Simulation summary

[r2SCAN+rVV10] a single Ir adatom on TiN(111), with a full layer of O in the places of the next N (remark: an idealized termination): adatom–O bond length (shortest) at the lowest-barrier diffusion transition state = 1.88 Å, adatom height at the transition state of the easiest hop, relative to the clean surface's outermost atom = 0.94 Å, net atomic charge from Bader analysis at the saddle of the easiest hop = -0.02 e, magnitude of the Hirshfeld atomic spin population N↑ − N↓ of the adatom at the easiest hop's saddle point = 0.00 μ_B
[a collision-limit estimate on r2SCAN-D4//PBE0-D3(BJ)] gas-phase reaction TiMeCl3 → TiMeCl2 + Cl (remark: not checked against measurements): log10(k∞,max/s⁻¹) at 200 °C = -30.6, log10(k∞,max/s⁻¹) at 300 °C = -22.2, log10(k∞,max/s⁻¹) at 400 °C = -16.4
[HSE06-D3(BJ)//r2SCAN+rVV10] otherwise H-covered AlN(0001), reaction NH3(g) + Cl* → NH2* + HCl(g) (exchange with a surface group; the molecule's H atom bonds to the surface group's Cl atom, and the rest of the molecule stays on the surface) at a surface Al atom, H on three top atoms in four, a neighbouring Al bears H, 1.00 nm² cell (remark: not checked against measurements): adsorption energy before reaction (negative if bound) = -2.80 eV, ΔE_rxn from the separated reactants to the separated products = 0.13 eV
[ωB97M-V//ωB97X-D3(BJ)] gas-phase dissociation GeMeI2 → GeI2 + CH3 (remark: not checked against measurements): bond strength (BDE, 0 K) = 1.42 eV
[DFT-r2SCAN] LiTaO3 (R3c), LiNbO3-type structure, in compression along [0001], other stresses relaxed (remark: past the first instability in r2SCAN): volumetric strain (expansion positive) under 26% compressive strain = -16.7 %, volumetric strain (expansion positive) under 28% compressive strain = -19.3 %, volumetric strain (expansion positive) under 28.5% compressive strain = -20.1 %, volumetric strain (expansion positive) under 29% compressive strain = -20.7 %, volumetric strain (expansion positive) under 29.5% compressive strain = -21.4 %, volumetric strain (expansion positive) under 30% compressive strain = -21.9 %
[RPBE + Boltzmann transport] YPd2Si2 (I4/mmm) (remark: the same calculation in r2SCAN missed its lab check): ρ_ph along the a axis at 673 K = 54.2 micro-ohm cm, phonon-limited electrical resistivity along c at 673 K = 23.1 micro-ohm cm, orientationally averaged phonon-limited resistivity at 673 K = 37.4 micro-ohm cm
[HISS + one-dimensional multiphonon theory with HSE06 coupling] beta-Si3N4 (P63/m), interstitial C, net spin 1 μB at charge -3 and 0 μB at charge -4, in a metastable form at charge -3 (remark: one charge is never the lowest (negative U); the same atoms are lower as another defect; an unsure charge correction; the repulsion is overstated; such values missed their lab check badly, and real capture can be far faster): electron-capture cross section of the -3 charge state at room temperature, direct multiphonon process = 4.2e-23 cm²
[r2SCAN+rVV10] Si(100)-(2×1), with one Cl on each dimer atom, etch step (*Ge)(*Si)(*SiCl)SiCl + HCl(g) → (*Ge)(*SiCl)SiCl2 + *SiH (HCl breaking the Si-Si back bond; Ge in place of one of the site's Si neighbours), 1.18 nm² cell (remark: its k-points omit Γ, so the gap may be too wide): highest occupied level of the slab relative to the vacuum level before reaction = -6.19 eV, energy of the lowest unoccupied state of the initial slab, referenced to vacuum = -4.68 eV
[ωB97M-V without VV10//ωB97X-D3(BJ)] gaseous AlMe(dmae), name: (2-dimethylaminoethoxo)(methyl)aluminium: dipole moment μ = 5.31 D
[LAK] TiSb2 (I4/mcm), r2SCAN structure: specific Sharvin conductance, (001) plane = 0.112 ×10¹⁵ S/m², specific Sharvin conductance, (100) plane = 0.0981 ×10¹⁵ S/m², specific Sharvin conductance, (110) plane = 0.0978 ×10¹⁵ S/m², specific Sharvin conductance, (101) plane = 0.109 ×10¹⁵ S/m², specific Sharvin conductance, (111) plane = 0.109 ×10¹⁵ S/m²
[DFT-PBEsol] perovskite SrTiO3 with 4 Ca for Sr in 8 formula units, one quasi-random cell, (001) film at 0% biaxial strain, space group Pm (remark: not checked against measurements; for one orientation of the dopants): avg. in-plane stress (tensile +, compressive −) = -0.7 GPa
[HSE06 on r2SCAN geometries] amorphous In-Ga-Zn oxide (In:Ga:Zn = 2:1:1), In atom (bonded to 6 O at 2.15 to 2.27 Å), defect-free, quenched sample 1 (remark: such values missed their lab check, which had only other elements; a learned potential made the glass): ¹¹⁵In quadrupole coupling C_Q (eQV_zz/h) = -147 MHz
[rev-vdW-DF2] bare (111)-oriented Cu₂O surface, ordered monolayer of the thiol C7H8S (R-SH → RS* + H*, R = benzyl, H* on a surface anion) (remark: this kind of calculation missed its lab check; a non-stoichiometric surface may be more stable; at one density or more, the molecules pull a cation off the surface, and may etch it; at one density or more, includes a rearrangement of the surface): energetically most favourable coverage on a per-molecule basis, of 3.23 and 4.84 = 3.23 molecules/nm²
[transition-state theory on optB88-vdW//r2SCAN+rVV10] amorphous Al2O3 with 7.2 OH per nm², reaction C6H6N* + H* → aniline at a full inhibitor layer of aniline (bound by aniline + OH* → C6H6N* + H2O; 4.5 per nm²), 1.11 nm² cell (remark: r2SCAN+rVV10 missed its lab check on layers' densities and losses; one patch of a glass that a learned potential made; the slab has a lower form): activation energy of the forward reaction from the local Arrhenius slope at 250 °C = 0.10 eV, decadic logarithm of the rate constant for the forward step in s⁻¹ at 250 °C = 11.8, log k_b (base 10, backward reaction, s⁻¹) at 250 °C = 7.5, E_A (Arrhenius) for volatile product desorption at 250 °C = 1.70 eV, log10 of the rate coefficient for desorption of the gaseous product in s⁻¹ at 250 °C = 2.4
[DFT-PBEsol] Ce-doped t-HfO₂ (P42/nmc, 12.5% Ce on cation sites), in-plane cell vectors of the polar phase's (001) plane scaled by 0% biaxial strain, own orientation of lowest energy, one special quasi-random Hf₂₈Ce₄O₆₄ cell (remark: not checked against measurements; the tetragonal cell is distorted, and is tetragonal only on average): minimum pseudocubic lattice parameter = 5.071 Å, intermediate edge length of the pseudocubic cell = 5.111 Å, longest edge of the pseudocubic cell = 5.266 Å
[PBEsol (partly with r2SCAN force constants) + T-matrix and Boltzmann transport] GaInO₄Zn (R3m), Si_In center, ordered approximant, net defect charge +1 e, 1×10²⁶ defects/m³, e-ph scattering omitted (remark: the same calculation in r2SCAN missed its lab check on dopants that give free carriers; the real, disordered material conducts heat much less well): average phonon-defect scattering rate at 0.5 THz due to the mass difference only = 0.0092 ns⁻¹, average phonon-defect scattering rate at 1 THz due to the mass difference only = 0.13 ns⁻¹, average phonon-defect scattering rate at 1.5 THz due to the mass difference only = 0.70 ns⁻¹, average phonon-defect scattering rate at 2 THz due to the mass difference only = 1.4 ns⁻¹, average phonon-defect scattering rate at 3 THz due to the mass difference only = 10 ns⁻¹, average phonon-defect scattering rate at 4 THz due to the mass difference only = 25 ns⁻¹
[DFT-r2SCAN] a-In–Ga–Zn–O with cation ratio In:Ga:Zn = 1:1:2, O atom (bonded to 2 In and 1 Zn; 3.03 Å from the defect) at an O vacancy (charge 0; the missing O was bonded to 2 In and 1 Ga; nearest metals In at 2.0 Å, In at 2.4 Å, Ga at 2.6 Å, Zn at 3.1 Å and In at 3.8 Å) (remark: such values missed their lab check; a learned potential made the glass): ¹⁷O NMR quadrupolar coupling parameter C_Q = 6.11 MHz, quadrupolar asymmetry parameter η_Q = 0.45
[r2SCAN+rVV10] initially bare Ir(111), after adsorbing 15.7 Cl per nm², 0.76 nm² cell (remark: a rebuilt layer, which a real surface needn't reach): no. of broken back bonds (whole cell) = 17
[ωB97X-D3(BJ)] vapor-phase conversion of IrCl(CO)₃ into IrHCl₂(CO)₃ via HCl oxidative addition: first reactant's Hirshfeld charge on iridium = 0.00 e, bond distance d(Cl–H) (reactant 2, reacting bond) = 1.28 Å, Mayer bond order of the second reactant's reacting chlorine–hydrogen bond = 0.99, charge on the chlorine centre in the second reactant by Hirshfeld partitioning = -0.13 e
[harmonic transition-state theory on RPBE//rev-vdW-DF2] surface reaction between Al(CH₃)₂* and WOCl₄* giving Al(CH₃)₂Cl* and WOCl₃* on tungsten (110) (remark: the saddle is only one stage's, and another may be higher; the barrier may be too low, as DFT didn't follow the whole path; DFT didn't follow the whole path): log10 of the site-normalized forward rate constant in s⁻¹ at unit coverages, 200 °C = 6.5, log10 of the site-normalized forward rate constant in s⁻¹ at unit coverages, 300 °C = 7.3, log10 of the site-normalized forward rate constant in s⁻¹ at unit coverages, 400 °C = 7.9, 300 °C reverse rate constant per site at unit coverages, log10(k/s⁻¹) = -2.0
[rev-vdW-DF2] CCCHCCO_ads on copper (111) (remark: this method missed its lab check): formation energy referenced to gas-phase CH₄, H₂O and H₂ = 9.30 eV
[r2SCAN ΔSCF on HSE06 geometries] SiO₂/Si(111), Si atom (bonded to 3 O at 1.62 to 1.64 Å and 1 Si at 2.45 Å; 1.3 Å from the defect's centre; 6.1 Å into the amorphous SiO2 from the interface) at an O vacancy (charge 0; 5.6 Å into the amorphous SiO2 from the interface) in a stack (remark: atoms' shifts narrowly missed their lab check; one small model of the interface; the frozen core made Si's shifts 12% too large in test molecules): change in the same atom's Si 2p binding energy on introducing the defect = -0.78 eV
[DFT-r2SCAN] interstitial oxygen in a stack of amorphous ZrO₂ sandwiched between TiN(001) electrodes with 5.2 more O atoms per nm², z = 9.1 Å from the electrode's outer plane, interface 2, within a-ZrO₂, 8.6×10¹³ cm⁻² (remark: one site in one model; the defect moves or rebonds away from this site): stable charge state for E_F at the electrode Fermi level = -2 e, change in the electrode's Bader electron count caused by the defect = -0.65, net Bader charge of the O atom = -1.28 e, shortest bond length of the O atom, to Zr = 1.97 Å
[harmonic transition-state theory on rev-vdW-DF2] the reaction SiHI2* → SiI2* + H* on Si-terminated NiSi2(111) (remark: this method missed its lab check on barriers; a reactant or product has no intact minimum): log10(k_f/s⁻¹) at 200 °C = 7.1, log10(k_f/s⁻¹) at 300 °C = 8.2, log10(k_f/s⁻¹) at 400 °C = 9.0
[ωB97M-V/C-PCM//B3LYP-D4] the aqueous cleavage of the Si-N bond of Si(OSiH3)3-NHSiH3 (a cluster model of silicon oxynitride) by acid hydrolysis with H3O⁺, 3 further explicit waters, etchant at 1 mol/L, associative path (remark: this method missed its lab check): ΔG of the reactant complex vs. separated reactants (25 °C) = 43.6 kJ mol⁻¹, ΔG‡(TS1) vs. separated reactants (Si–O formation, 25 °C) = 46.5 kJ mol⁻¹, free energy ΔG of the reaction intermediate referenced to infinitely separated reactants (adduct, 25 °C) = 34.6 kJ mol⁻¹, relative Gibbs energy of TS2 (Si-N cleavage and H transfer, 25 °C, separated reactants = 0) = 54.4 kJ mol⁻¹, Gibbs free energy change from the separated reactants to the product complex at 25 °C = -31.1 kJ mol⁻¹
[PBEsol on rescaled r2SCAN geometries] MoP (P-6m2), free-standing 0.8 nm thick (0001) film, 5 atomic layers, Mo-terminated on both sides, ordered O adlayer of 5.5 atoms/nm² on the top surface, T = 300 K, transport along [1-100] (remark: not checked against measurements): Sharvin conductance per unit width = 6.79 G₀/nm, Sharvin conductance per unit cross section G_Sh/A = 0.667 ×10¹⁵ S/m², ballistic conductance per unit area normalised by its bulk value = 1.08, (σ/τ)/(σ/τ)_bulk at equal constant τ = 0.489
[transition-state theory on ωB97M-V//r2SCAN+rVV10] bare GaN(10-10) with an in-plane strain of −3.0%, reaction NH3(g) → NH2* + H* (dissociative adsorption; NH2 goes to the Ga atom and H to the N atom) at two bonded surface atoms (bare Ga and bare N), surface cell area 1.24 nm² (remark: r2SCAN+rVV10 missed its lab check on barriers): log10 of the surface reaction rate constant in s⁻¹, starting from the adsorbed state, at 700 °C = 8.7, log10 of the surface reaction rate constant in s⁻¹, starting from the adsorbed state, at 900 °C = 9.5, log10 of the surface reaction rate constant in s⁻¹, starting from the adsorbed state, at 1100 °C = 10.1
[LAK] Y on Hf's site in a stack of monoclinic HfO₂(010) between TiN(001) electrodes, interface 1, 2.8 Å from the electrode's outer plane, site bound to 7 O, 9.4×10¹³ /cm² (remark: one site in one model; not checked against measurements): formation energy at the electrode's Fermi level (against hcp Y and hcp Hf) = -0.88 eV
[a collision-limit estimate on r2SCAN-D4//PBE0-D3(BJ)] the gas-phase reaction SnCl3(hfac) → SnCl3 + hfac, hfac: hexafluoroacetylacetonato (remark: not checked against measurements): log10(k∞,max/s⁻¹) at 200 °C = -10.8, log10(k∞,max/s⁻¹) at 300 °C = -5.2, log10(k∞,max/s⁻¹) at 400 °C = -1.4
[rev-vdW-DF2] cyclo[CCHCH(O)CHCH] surface species on molybdenum (321): minimum bond length from adsorbed-species oxygen to surface molybdenum = 2.15 Å, minimum bond length from adsorbed-species carbon to surface molybdenum = 2.13 Å, minimum bond length from adsorbed-species hydrogen to surface molybdenum = 2.12 Å, d_O–C of the adsorbed species = 1.50 Å, longest C–C bond in the adsorbed species = 1.53 Å, d_C–H of the adsorbed species = 1.14 Å
[r2SCAN + Boltzmann transport with a constant relaxation time] MnP-type NiSi, r2SCAN-relaxed structure, b < a < c (remark: this method missed its lab check on Hall coefficients for a constant mean free path): ordinary R_H at 295 K (H ∥ a, low-field limit, negative if electron-like) = 1.02 ×10⁻¹⁰ m³/C, ordinary R_H (B ∥ b, B → 0, 295 K) = -2.97 ×10⁻¹⁰ m³/C, low-field ordinary R_H (295 K, H ∥ c) = 1.23 ×10⁻¹⁰ m³/C, low-field ordinary Hall constant at 295 K, averaged over field directions (positive if hole-like) = -0.240 ×10⁻¹⁰ m³/C
[r2SCAN+rVV10//rev-vdW-DF2] SiH₂OCH(CH₂N(CH₃)₂)(CH₃) adsorbed at the (111) facet of Ni (remark: the same calculation in rev-vdW-DF2 missed its lab check): formation energy referenced to gas-phase CH₄, NH₃, H₂O, SiH₄ and H₂ = 1.71 eV